| Compound | Symmetry | System | Theory | Remark | Result |
|---|---|---|---|---|---|
| O interstitial in amorphous Ga-Zn-O (Ga:Zn = 5:1) | - | site hosting a peroxide (O₂²⁻) unit at defect charge 0, one O lying 1.92 and 2.02 Å from two Ga atoms, the other 1.99 Å from Zn and 2.05 Å from Ga | HSE06 | a learned potential made the glass; not checked against measurements, and a related check on crystals missed; one site in one model | (0/-2) charge transition level above the VBM 1.49 eV |
| amorphous In-Ga oxide (In:Ga = 2:1) | - | H atom (neighbours Ga at 1.53 Å (which has 3 O), In at 2.31 Å (6 O); nearest O at 2.46 and 2.47 Å) at an O vacancy with one H 4.1 Å away (charge -1; as H on metal; the missing O was bonded to 1 In and 2 Ga; the metals nearest to the vacant site are In at 1.6 Å, In at 1.6 Å, In at 2.9 Å, In at 3.2 Å and Ga at 3.5 Å) | HSE06 on r2SCAN geometries | such values missed their lab check, which had only other elements; a learned potential made the glass; metals trap two of the electrons, and in HSE06 such forms are almost never as stable as charge +1 | ²H NMR quadrupolar coupling parameter C_Q 0.088 MHz; asymmetry parameter η of the electric field gradient tensor 0.20 |
| amorphous InGaZnO_x (In/Ga/Zn molar ratio 2/1/3) | - | O atom (bonded to 1 In and 4 Zn; 2.88 Å from the defect) at interstitial H (charge +1; as a hydroxyl; nearest metals In at 2.5 Å, In at 2.6 Å, Ga at 2.6 Å, Zn at 2.7 Å and In at 2.7 Å) | HSE06 on r2SCAN geometries | such values missed their lab check; a learned potential made the glass | ¹⁷O NMR quadrupolar coupling parameter C_Q -1.55 MHz |
| hexagonal V2AlC | P63/mmc | MAX phase, uniaxial tension along [2-1-10], all other stress components relaxed | r2SCAN | run without spin, though a magnetic state lies lower at the highest stress | elastic strain energy per atom under a tensile strain of 1% 1.1 meV atom⁻¹; elastic strain energy per atom under a tensile strain of 2.5% 6.8 meV atom⁻¹; elastic strain energy per atom under a tensile strain of 5% 25.8 meV atom⁻¹; elastic strain energy per atom under a tensile strain of 7.5% 55.0 meV atom⁻¹; elastic strain energy per atom under a tensile strain of 10% 92.6 meV atom⁻¹; elastic strain energy per atom under a tensile strain of 12.5% 136.9 meV atom⁻¹ |
| TiN(111), with a full layer of O in the places of the next N, and H on one O in three | - | band of the O-H stretch of OH bonded to three Ti (4 modes per cell), 0.9 nm² cell | rev-vdW-DF2 | such values missed their lab check in r2SCAN+rVV10; an idealized termination | intensity-weighted mean harmonic frequency 3648 cm^-1 |
| amorphous SiO2 with 4.1 OH/nm² | - | band of the Si-O stretch of O bonded to C and Si (mixed with the symmetric Si-O stretch of O bonded to two Si; O-C stretch of CH3 bonded to O; 2 modes per cell) at the reacting site after the step O-H* + Si(nPr)(OMe)3 → O-Si(OMe)3* + C3H8, 1.5 nm² per periodic cell | r2SCAN+rVV10 | such values missed their lab check in r2SCAN+rVV10; one small patch, and a learned potential made the glass; the product may have lower forms | intensity-weighted mean harmonic frequency 813 cm^-1; harmonic frequency of the deuterated isotopologue (D replacing H) 804 cm^-1 |
| atomic N adsorbed on Al-terminated NiAl(100) | - | - | rev-vdW-DF2 | this method missed its lab check | formation energy w.r.t. NH3(g) + H2(g) -0.67 eV |
| Zr-atom interstitial in amorphous SiCN:H film material with hydrogen concentration of 39 at.% | - | charge q = +1, EF − E_VBM = Eg/2, mean of the per-cell minimum-energy sites | r2SCAN+rVV10 on r2SCAN geometries | not checked against measurements; the glass is a bond-switching model | incorporation energy with respect to bulk Zr 0.71 eV; formation energy with μ_Zr set to the energy of an isolated Zr atom -5.25 eV |
| monoclinic HfO2 | P21/c | (C_O–Ta_Hf) defect complex, charge 0, spin 1/2, on the O site with 4 Hf at a mean 2.20 Å, about C1 symmetry, nucleus: Hf with 6 O at 2.03 to 2.29 Å and 1 C at 2.25 Å, 2.25 Å from the atom with the most spin | HSE06 | hardly checked against measurements for such a metal; this charge is never the stable one; the isotropic part lacks core polarization | ¹⁷⁷Hf isotropic hyperfine parameter a_iso 33.2 MHz; ¹⁷⁷Hf dipolar HFC A_dip (A∥ = A_iso + 2A_dip) 4.89 MHz |
| reaction Ir(acac)(CO)2* + O* → Ir(CO)2* + CH3C(O)2CHC(CH3)O* on Ir(111) precovered with 7.4 O per nm² | - | 1.61 nm² cell, acac: acetylacetonate | harmonic transition-state theory on r2SCAN+rVV10//rev-vdW-DF2 | the same calculation in rev-vdW-DF2 missed its lab check on clean surfaces' barriers; the barrier may be far too high, as the path may not begin at the reactant's lowest pose; the barrier may be too low, as DFT didn't follow the whole path; DFT didn't follow the whole path; may be too fast, as any rise to the separated fragments isn't counted | base-10 logarithm of the per-site forward rate constant in s⁻¹ at 200 °C and unit coverages -17.2; base-10 logarithm of the per-site forward rate constant in s⁻¹ at 300 °C and unit coverages -12.1; base-10 logarithm of the per-site forward rate constant in s⁻¹ at 400 °C and unit coverages -8.4 |
| zincblende GeSi | - | La_Si | DD-RSH-CAM | not converged with the cell's size; a charge may not be stable; unreliable, as a larger cell changes the relaxation energy greatly; this method missed its lab check on levels | E_rel (h⁺ capture at q = -1) 0.21 eV |
| chlorinated α-Al2O3(0001) with surface densities of 5.1 nm⁻² terminal Cl and 5.1 nm⁻² bridging OH | - | reaction O-H* + Si2Cl6 → O-Si(SiCl3)Cl2* + HCl (first ligand exchange; SiCl3 = trichlorosilyl), A_cell = 1.37 nm² | r2SCAN+rVV10 | not checked against measurements | reactant Ead (negative for exothermic adsorption) -0.31 eV; final-state energy with the by-product desorbed, referenced to the isolated reactants 1.94 eV; reaction energy from isolated reactants to adsorbed products (before desorption) 1.96 eV; ΔE_des (gaseous product) -0.02 eV |
| reaction Co(tmeda)Cl2* → CoCl2* + tmeda* on Si-terminated CoSi2(111) precovered with 8.1 Cl per nm² | - | 1.49 nm² cell, tmeda: tetramethylethylenediamine | RPBE//rev-vdW-DF2 | the surface itself rearranges; only an estimate, as no saddle converged | activation barrier relative to the adsorbed reactant 1.65 eV; TS energy vs. gas-phase reactant 1.53 eV |
| aqueous HCl attack on the Sn-O bond joining Sn(OH)3 and OGa(OH)2(H2O) in a cluster model of an In/Ga/Zn/Sn oxide like IGZO or ITO | - | 3 additional explicit water molecules, 1 M preassociated etchant, incoming ligand binds to the metal first | LC-ωPBE-D3(BJ)/SMD//B3LYP-D4 | this method missed its lab check; the metal has fewer neighbors than in many solids, so may react far more easily than its film; the metal may hold too few waters; ωB97M-V's barriers on metals are below measured ones; forms with a further bridge, which can be much lower, were left out | lg(k/s⁻¹) per bond from Eyring theory at 25 °C and c(preassociated etchant) = 1 mol/L 3.4 |
| CH3OH* → CH3O* + H* on Ru(10-15) already carrying 8.9 × 10¹⁴ CO/cm² | - | slab cell with a surface area of 1.35 nm² | harmonic transition-state theory on r2SCAN+rVV10//rev-vdW-DF2 | the same calculation in rev-vdW-DF2 missed its lab check on clean surfaces' barriers; the layer rearranges into a higher form than its reference, and a lower one may exist; the search may have missed a lower arrangement of the layer; any barrier to entering the layer is left out | log10 γ (reaction probability per gas-phase collision with the surface, no blocking by the layer, 300 °C) 0.0 |
| amorphous In-Ga-Zn oxide (In:Ga:Zn = 2:1:1) | - | O atom (neighbours Ga at 1.86 Å (which has 4 O), In at 2.25 Å (4 O), Zn at 2.25 Å (4 O), In at 2.29 Å (6 O); 2.45 Å from the defect) at an O vacancy (charge 0; the missing O was bonded to 1 In, 1 Ga and 1 Zn; nearest metals Ga at 1.5 Å, In at 1.7 Å, Zn at 2.0 Å, Ga at 3.1 Å and Zn at 3.5 Å) | r2SCAN with half a core hole | such values missed their lab check; a learned potential made the glass | change in oxygen K-edge X-ray absorption onset energy from that of the same atom without the defect -0.11 eV; shift of the intensity-weighted mean energy of the O K-edge absorption vs. the same atom with the defect absent -0.22 eV |
| HfZrO4 | Pc | S on O's site, polar orthorhombic phase, Hf and Zr in alternate (001) planes, charge +3, spin 1/2, on the O site with 2 Hf and 1 Zr at a mean 2.11 Å, about C1 symmetry, nucleus: Hf with 7 O at 2.06 to 2.35 Å and 1 S at 2.97 Å, 2.97 Å from the atom with the most spin | HSE06 | this charge is never the stable one | spin density integrated over the atom's Voronoi cell 0.001 electrons |
| P21/c Hf0.25Zr0.75O2 with 6.25% of the cations replaced by Gd, charge-balanced by O vacancies at 1.56% site concentration | - | σ = 0, single SQS configuration, Zr23Hf7Gd2O63 | r2SCAN | - | one third of the trace of the static dielectric tensor at fixed strain 19.3; lowest principal clamped static permittivity ε^S 16.4; intermediate principal component of the static permittivity tensor (clamped) 19.9; largest principal static dielectric constant at fixed strain 21.6 |
| 2H-AlN | - | (Mg_Al–Ti_Al) defect complex, charge -1, spin 1/2, about Cs symmetry, nucleus: Ti with 4 N at 1.90 to 2.09 Å, part of the defect and with the most spin | DD-PBE0 on HSE06 geometries | not checked against measurements | nuclear quadrupole coupling constant CQ of ⁴⁷Ti 29.8 MHz |
| tetragonal Os2Al3 | I4/mmm | unsupported (110) film with a thickness of 1.76 nm, made, at 300 K, for charge transport in the [1-10] direction in a slab of 8 atomic planes | PBEsol on rescaled r2SCAN geometries | not checked against measurements | ballistic conductance per unit width for a Fermi level shift of -0.2 eV 14.1 G₀/nm; ballistic conductance per unit width for a Fermi level shift of -0.1 eV 14.5 G₀/nm; ballistic conductance per unit width for a Fermi level shift of +0.1 eV 9.43 G₀/nm; ballistic conductance per unit width for a Fermi level shift of +0.2 eV 8.01 G₀/nm |
| gas-phase abstraction Ru(CH2CHCH2)2(cod) + H → Ru(cyclo[CH2CH2CHCHCH2CHCHCH])(CH2CHCH2)2 + H2 | - | cod: 1,5-cyclooctadiene | transition-state theory with Eckart tunneling on PBE0-D3(BJ)//ωB97X-D3(BJ) | not checked against measurements | log10 of the high-pressure-limit rate constant (cm³ molecule⁻¹ s⁻¹) at 100 °C -10.9; log10 of the high-pressure-limit rate constant (cm³ molecule⁻¹ s⁻¹) at 200 °C -10.8; log10 of the high-pressure-limit rate constant (cm³ molecule⁻¹ s⁻¹) at 300 °C -10.7; log10 of the high-pressure-limit rate constant (cm³ molecule⁻¹ s⁻¹) at 400 °C -10.6 |
| NH3 adsorbate on Rh(111) predosed with 1.3 hfac per square nanometre | - | 1.57 nm² cell, hfac: hexafluoroacetylacetonate | optB88-vdW//rev-vdW-DF2 | the same calculation in rev-vdW-DF2 missed its lab check on clean surfaces | Ead (negative = bound) -1.68 eV |
| chlorine interstitial (Cl_i) in amorphous Ga2O3 | - | at a site where it rests at charge -1 as a chloride ion, with Cl bonded to Ga at 2.33 Å, Fermi level at the conduction band minimum, against ½Cl2 | HSE06 | a learned potential made the glass; not checked against measurements; one site in one model; includes a lasting rearrangement of the glass | charged-state formation energy (q = -1) -1.77 eV |
| wurtzite AlN with Zn on 8.33% of the cation sites and Ti on 8.33% of the cation sites | - | (0001) film at -1% biaxial strain, one quasi-random Al40Zn4Ti4N48 cell, uniform polarization reversal through the layered hexagonal structure | r2SCAN+rVV10 | not checked against measurements | energy barrier to polarisation reversal, ΔEb 430.4 meV per formula unit; relative energy of the reversed state (initial state = 0, dopants not redistributed) 4.1 meV per formula unit; spontaneous polarization Ps (half the switched charge along c) 135.6 μC cm⁻² |
| amorphous InGaZnO_x (In/Ga/Zn molar ratio 5/1/6) | - | O atom (bonded to 2 In and 1 Zn; 2.71 Å from the defect) at an O vacancy holding one H (charge -1; as H on metal; the missing O was bonded to 2 In and 1 Ga; nearest metals Ga at 1.6 Å, In at 1.7 Å, In at 2.4 Å, Zn at 3.3 Å and Zn at 3.7 Å) | HSE06 on r2SCAN geometries | such values missed their lab check; a learned potential made the glass; it may ionize in a larger cell; metals trap two of the electrons, and in HSE06 such forms are almost never as stable as charge +1 | ¹⁷O NMR quadrupolar coupling parameter C_Q 4.38 MHz |
| bare anatase TiO2(101) | - | reaction Ti* + Hacnac(g) → Ti(acnac)* + H* (on O) (acnac = 4-iminopent-2-en-2-olate) at a top Ti atom (originally bonded to 5 O), 1.55 nm² cell | ωB97M-V//r2SCAN+rVV10 | not checked against measurements; a state may be metastable | reaction energy of the ligand's uptake -1.52 eV |
| GaN(10-10) (one OH per top Ga, one H per top N) after HF adsorption of 6.1 nm⁻² | - | removal of one surface atom as NH3(g), 0.99 nm² slab cell | HSE06//r2SCAN+rVV10 | not checked against measurements; a rebuilt layer, which a real surface needn't reach; an upper bound | removal energy at the easiest site found, with any ligands taken from the surface 1.01 eV |
| Ti2AlN | P63/mmc | Mn migration by the vacancy mechanism, on Al's site, paired with a vacancy of Al | r2SCAN | not checked against measurements; activation energies built on it missed their lab check | in-plane migration barrier, (001) plane 0.78 eV; highest saddle-point energy for solute jumps, relative to the most stable solute–vacancy pair 0.75 eV |
| an adatom of Pt on free-standing monolayer 1T-ZrSe2 | - | - | rev-vdW-DF2 | depends on the cell's size; such values missed their lab check | (+2/0) charge transition level above the VBM -0.48 eV; (+2/0) charge transition level below the CBM 0.94 eV; (+2/0) transition level referenced to vacuum -6.24 eV |
| P63mc InN containing 2.0×10²¹ cm⁻³ of Sn_In substitutional defects (6.25% of In sites) | - | periodic neutral impurities, r2SCAN lattice of the undoped host, spin-orbit coupling neglected | r2SCAN | the same calculation in HSE06 missed its lab check | EF relative to the VB edge 2.012 eV; blue shift of the absorption edge 2.210 eV; electron optical mass 0.576 m_e; unscreened plasma energy ħω_p 2.19 eV |
| hydroxylated monoclinic ZrO2(-111), with 4.5 bridging OH per nm² | - | reaction O-H* + Zr(MeCp)2Me(OMe) → O-Zr(MeCp)2Me* + MeOH (first ligand exchange), 1.33 nm² cell | rev-vdW-DF2//r2SCAN+rVV10 | r2SCAN+rVV10 missed its lab check on barriers; a higher saddle may lie on the way | transition-state energy above the adsorbed reactants 0.63 eV; TS energy relative to isolated reactants -0.81 eV; backward activation energy from the adsorbed product complex 0.18 eV; overall activation energy (maximum energy increase from any state to any later state, including desorption) 0.71 eV |
| amorphous InGaZnO_x (In/Ga/Zn molar ratio 1/1/2) | - | Zn atom (bonded to 5 O; 3.57 Å from the defect) at an O vacancy (charge +2; the missing O was bonded to 2 In and 2 Zn; nearest metals Zn at 1.8 Å, In at 2.3 Å, In at 2.3 Å, Zn at 2.8 Å and Ga at 3.3 Å) | LAK on r2SCAN geometries | such values missed their lab check; a learned potential made the glass | ⁶⁷Zn quadrupole coupling constant (C_Q) 24.6 MHz |